Simulation summary

| crystal | space group | case | functional | remark | result |
|---|---|---|---|---|---|
| bare Ru(0001) slab | - | Ti atom (bonded to 4 N, and to Ru of the surface) of intact adsorbed Ti(NMe2)4, coverage 0.99 per nm² | PBEsol ΔSCF on r2SCAN+rVV10 geometries | its lab check passed, but had no case like this; its calibration, in a metal, may not carry over; less sure for a transition metal in a compound | BE(Ti 2p3/2) relative to the Fermi edge with single-line experimental calibration 454.87 eV |
| the reaction MoO2Cl2(g) + 3 CH3OH(g) → Mo(s) + 3 HCHO(g) + 2 HCl(g) + 2 H2O(g) | - | - | RPBE//rev-vdW-DF2 | this method missed its lab check, putting depositions too far uphill | reaction energy from total electronic energies 3.99 eV; reaction free energy at 200 °C with each gas at 1 bar 1.63 eV; reaction free energy at 300 °C with each gas at 1 bar 1.23 eV; reaction free energy at 400 °C with each gas at 1 bar 0.83 eV |
| monoclinic P21/c Hf0.25Zr0.75O2 doped with 3.12% Ge on the cation sites | - | stress-free, one quasi-random Zr24Hf7GeO64 cell | DFT (LDA) | not checked against measurements | shortest pseudocubic lattice parameter 5.070 Å; intermediate-length cell edge in the pseudocubic setting 5.149 Å; long-axis lattice parameter of the pseudocubic cell 5.248 Å |
| hydroxylated α-Al2O3(0001), with 15.3 bridging OH per nm² | - | Zr atom (in C9H17N2Zr; bonded to 2 N and 5 C, and to 3 O of the surface) of the adsorbed product of the step O-H* + ZrCp(NMe2)3 → O-Zr(C5H5)(NMe2)2* + HNMe2, coverage 0.73 per nm² | r2SCAN ΔSCF on r2SCAN+rVV10 geometries | its lab check passed, but had no case like this; its calibration, in a metal, may not carry over; the product may have lower forms; less sure for a transition metal in a compound | Zr 3d5/2 core-level binding energy (CLBE, from the surface's pre-adsorption vacuum level, aligned to one measured peak) 185.11 eV |
| HfO2 (polar orthorhombic Pca2₁) doped with Ba on 3.12% of the cation sublattice and charge-balanced by vacancies on 1.56% of O sites | - | (001) film at 0% biaxial strain, one quasi-random Hf31BaO63 cell, uniform polarization reversal through the tetragonal structure | HSE06 on r2SCAN+rVV10 geometries | the tetragonal structure is distorted | computed band gap Eg (at the transition state) 5.99 eV |
| monoclinic HfO2 | P21/c | Os on Hf's site, net spin 0 μB at charge -2 and 1 μB at charge -3 | DFT-r2SCAN | a lower electronic state was found; one charge is never the lowest (negative U); one vibration describes it poorly; the carrier changes its orbital on the way; such barriers missed their lab check, and real ones can be far lower | classical activation energy for electron capture at charge -2, from the CC diagram 1.63 eV |
| reaction Al(CH3CH(CH2)CH3)3* → Al(CH3CH(CH2)CH3)2* + CH3CH(CH2)CH3* on Al-terminated RuAl(100) | - | - | rev-vdW-DF2 | - | Al-C bond length in the transition state (breaking bond) 3.27 Å; imaginary frequency of the transition state (magnitude, rigid slab) 14 1/cm; net QTAIM charge on the adsorbate in the transition state -1.20 e; E_ZPE(TS) − E_ZPE(IS) -0.02 eV |
| perovskite SrTiO3 with 2 In for Ti and 1 O vacancy in 8 formula units | - | lowest arrangement found, stress-free, space group P1 | r2SCAN+rVV10 | not checked against measurements | average distance from Sr to its bonded neighbors 2.719 Å; minimum Sr bond distance d_min 2.493 Å; effective coordination number (ECoN) of Sr 10.0; maximum deviation of strontium from its ideal crystallographic position 0.20 Å; average distance from In to its bonded neighbors 2.104 Å; minimum In bond distance d_min 2.056 Å |
| reaction Ni(CH2CHCH2)(Cp)* → Ni(CH2CHCH)(Cp)* + H* on Al/Ni-terminated NiAl(110) | - | - | RPBE//rev-vdW-DF2 | this method puts whole depositions too far uphill | reaction energy for separately adsorbed reactants and products -0.02 eV |
| Y3Ru | #62 | r2SCAN structure, axes c < a < b | r2SCAN with spin–orbit coupling | - | G/A (ballistic) across (001) 0.216 ×10¹⁵ S/m²; G/A (ballistic) across (100) 0.174 ×10¹⁵ S/m²; G/A (ballistic) across (010) 0.216 ×10¹⁵ S/m²; G/A (ballistic) across (110) 0.189 ×10¹⁵ S/m²; G/A (ballistic) across (101) 0.200 ×10¹⁵ S/m²; G/A (ballistic) across (011) 0.213 ×10¹⁵ S/m² |
| amorphous phase of In-Ga-Zn-O with 2:1:1 cation stoichiometry | - | O atom (bonded to 3 In and 1 Zn; 3.09 Å from the defect) at interstitial H (charge +1; as a hydroxyl; nearest metals Ga at 2.3 Å, Zn at 2.5 Å, In at 2.7 Å, Ga at 2.7 Å and Zn at 2.8 Å) | DFT-r2SCAN | such values missed their lab check; a learned potential made the glass | ¹⁷O C_Q 2.95 MHz; asymmetry parameter of the nuclear quadrupole interaction 0.55 |
| amorphous phase of In-Ga-Zn-O with 1:1:4 cation stoichiometry | - | O atom (bonded to 1 In and 3 Zn; 2.84 Å from the defect) at an O vacancy holding one H (charge -1; as H on metal; the missing O was bonded to 1 In and 3 Zn; nearest metals Ga at 1.5 Å, In at 1.8 Å, Zn at 2.5 Å, Zn at 2.6 Å and Zn at 3.3 Å) | DFT-r2SCAN | such values missed their lab check; a learned potential made the glass; metals trap two of the electrons, and in HSE06 such forms are almost never as stable as charge +1 | ¹⁷O C_Q -1.71 MHz; asymmetry parameter of the nuclear quadrupole interaction 0.80 |
| bare TiN(100) compared with a-Si3N4 terminated by 4.3 NH2 and 4.3 NH groups per nm² | - | initial uptake of (1-ethyl-1,4-cyclohexadiene)(ethylbenzene)ruthenium after the inhibitor acetic acid (100 Pa; a full layer wherever it stays), precursor at 10 Pa | transition-state theory on optB88-vdW//r2SCAN+rVV10 (no better than guessing on published processes) | r2SCAN+rVV10 missed its lab check on sticking probabilities; first steps on ideal surfaces, not a film's selectivity; one patch of a glass that a learned potential made; the slab has a lower form; this approach missed its lab check on selectivity; uptake on Si3N4 is rough; uptake on TiN(100) may be too low | log₁₀ of the uptake-rate ratio of TiN(100) to Si3N4 at 150 °C -34.2; log₁₀ of the uptake-rate ratio of TiN(100) to Si3N4 at 250 °C -28.1; log₁₀ of the uptake-rate ratio of TiN(100) to Si3N4 at 350 °C -23.9 |
| silver solute at the Σ7 CSL symmetric tilt boundary (321)[-111] in fcc copper | - | one solute atom per 0.96 nm² | DFT-r2SCAN | only its sign was checked against measurements | change in Griffith work of interfacial separation per solute atom (Rice-Wang, negative if embrittling), solute kept at the site where cleavage finds it -0.02 eV; change in work of separation per area, solute retained at the site exposed by cleavage 0.00 J m⁻² |
| clean C54 TiSi2(001) surface | - | C atom (bonded to 3 H and Si; one of 3 alike) of intact adsorbed SiMe3Cl, coverage 0.64 per nm² | r2SCAN ΔSCF on r2SCAN+rVV10 geometries | not checked against measurements; the thin slab distorts; the surface is metastable, as it has a lower form; at best metastable, as a reacted form is lower | initial-state part of the C 1s shift (relative to C bonded to 3 H and Si in gaseous SiMe3Cl, after adding the adsorbate-free surface's work function) 0.89 eV |
| zinc blende AlN doped with 16.7% B on the cation sites | - | stress-free, one quasi-random Al40B8N48 cell | DFT (LDA) | not checked against measurements | total energy relative to the wurtzite structure 19.7 meV per formula unit |
| shorted SrRuO3(001)/BaTiO3(001)/SrRuO3(001) MFM stack (tetragonal P4mm ferroelectric, RuO2 electrode termination) | - | 9 cation planes thick, ending in BaO, cubic perovskite SrRuO3 strained to fit the film, abrupt single-domain model, polarity named as it started | r2SCAN+rVV10 | not checked against measurements; the film is so thin that its interfaces distort its middle; the film lost most of its polarization as it relaxed | out-of-plane zero-field polarization of the structure at the film center 1.9 μC/cm2; electric displacement D at the film center 1.7 μC/cm2; out-of-plane lattice strain in the center of the film relative to bulk under the same in-plane strain -1.7 % |
| an adatom of Ti on free-standing monolayer 1T-PtS2 | - | - | dielectric-dependent range-separated hybrid r2SCAN | one charge is never the lowest in HSE06 (negative U); such values missed their lab check | ε(2+/+) − Ev 0.42 eV; Ec − ε(2+/+) 2.74 eV; CTL (+2/+1) w.r.t. vacuum -6.84 eV |
| amorphous phase of In-Ga-Zn-O with 1:3:6 cation stoichiometry | - | Ga atom (bonded to 4 O; 2.56 Å from the defect) at interstitial H (charge -1; as a hydroxyl; nearest metals Zn at 2.4 Å, Zn at 2.5 Å, Zn at 2.6 Å, Ga at 2.6 Å and Zn at 3.0 Å) | DFT-r2SCAN | such values missed their lab check; a learned potential made the glass; metals trap two of the electrons, and in HSE06 such forms are almost never as stable as charge +1; includes a lasting rearrangement of the glass | ⁷¹Ga quadrupole coupling C_Q (eQV_zz/h) 15.8 MHz; asymmetry parameter of the nuclear quadrupole interaction 0.73 |
| wurtzite AlN doped with 8.33% La on the cation sites | - | stress-free, one quasi-random Al44La4N48 cell, single domain | DFT (LDA) | not checked against measurements | stress-form piezoelectric constant (e33) 1.68 C/m²; stress-form piezoelectric constant (e31) -0.66 C/m²; stress-form piezoelectric constant (e15) -0.50 C/m²; piezoelectric stress constant e31,f of a clamped thin film -1.24 C/m² |
| reaction Ni(CH2CCH2)(Cp)* → Ni(Cp)* + CH2CCH2* on Ni-terminated δ-Ni2Si(100) (axes b < a < c) | - | - | RPBE//rev-vdW-DF2 | - | activation energy from the adsorbed reactant 0.32 eV |
| the gas-phase dissociative electron attachment e⁻ + GaMe3(OMe2) → GaMe3⁻ + Me2O | - | - | PBE0-D3(BJ)//ωB97X-D3(BJ) | not checked against measurements | thermodynamic threshold energy at 0 K 0.60 eV |
| Co/Pd(100) (single adatom) | - | - | DFT-PBEsol | - | energy change upon incorporation by exchange with a surface atom -0.069 eV |
| the gas-phase dissociative electron attachment e⁻ + MnCpF → MnCp⁻ + F | - | - | B2GP-PLYP-D3(BJ)//ωB97X-D3(BJ) | not checked against measurements | thermodynamic threshold energy at 0 K 4.68 eV |
| H2O on the mixed nickel/silicon-terminated NiSi (111) surface | - | - | rev-vdW-DF2 | this method missed its lab check | binding energy to the surface (negative if bound) -0.60 eV |
| gaseous tetraethoxotitanium (Ti(OEt)4) | - | C atom (bonded to 2 H, O and C; one of 4 alike), isolated molecule | r2SCAN+rVV10 | - | carbon–hydrogen bond length 1.10 Å; carbon–oxygen bond length 1.40 Å; length of the C–C bond 1.52 Å |
| amorphous-state ZrF4 | - | reaction Zr* + 4 F* + 2 Hhfac(g) → Zr vacancy + ZrF2(hfac)2(g) + 2 HF(g) at a top Zr atom (originally bonded to 6 F), 1.39 nm² cell | r2SCAN+rVV10 | this method missed its lab check on which materials etch; one site of one small amorphous model | ΔE_rxn per atom removed (overall reaction) 2.56 eV |
| amorphous SiO2 with 4.1 OH/nm² | - | reaction O-H* + Ru(cymene)(chd) → O-Ru(cymene)(chd·H)* (Ru(cymene)(chd) = (1,3-cyclohexadiene)(p-cymene)ruthenium) at a full inhibitor layer of (dimethylamino)trimethylsilane (bound by SiMe3(NMe2) + H* → SiC3H9* + C2H7N; 2.8 per nm²), less one molecule per cell,, 1.45 nm² cell | ωB97M-V//r2SCAN+rVV10 | not checked against measurements; one patch of a glass that a learned potential made; the slab has a lower form | reaction energy before product desorption, relative to the separated reactants -0.40 eV |
| H-terminated Si(110) (apart from the reaction site) | - | band of the Si-H stretch of SiH bonded to three Si (2 modes per cell) at the reacting site before the step SiH2CH3* → SiH* + CH4(g) (at two bonded surface atoms (Si-SiH2CH3 and Si-H)), 1.3 nm² cell | DFT-PBEsol | - | average length of the bonds undergoing the stretching vibration 1.509 Å |
| N_O-H complex near the a-HfO2/a-InGaZn4O7 interface | - | 6.7 Å into the amorphous InGaZn4O7 from interface 1 | DFT-r2SCAN | one site in one model; shallow levels aren't counted; the passivant doesn't stay bonded at the defect; includes a wider rearrangement of the stack; its depth differs with its charge | stable defect charge at EF − EV = 0, with EV that of a-InGaZn4O7 4 e; q(EF = E_CBM), a-InGaZn4O7 0.00 e |
| amorphous phase of In-Ga-Zn-O with 1:2:1 cation stoichiometry | - | O atom (bonded to 1 In and 2 Ga; to 1 In, 2 Ga and 1 Zn without the defect; 3.79 Å from the defect) at an O vacancy (charge 0; the missing O was bonded to 1 In and 2 Ga; nearest metals In at 1.6 Å, Ga at 1.7 Å, Ga at 2.9 Å, In at 3.1 Å and Zn at 3.4 Å) | DFT-r2SCAN | such values missed their lab check; a learned potential made the glass; includes a lasting rearrangement of the glass | ¹⁷O C_Q 4.88 MHz; asymmetry parameter of the nuclear quadrupole interaction 0.51 |
| IrAl | Pm-3m | Ti on Al's site | LAK + defect scattering theory | not checked against measurements; spin-orbit coupling would change it | residual resistivity per atomic percent in the dilute limit 14.1 μΩ cm per at.% |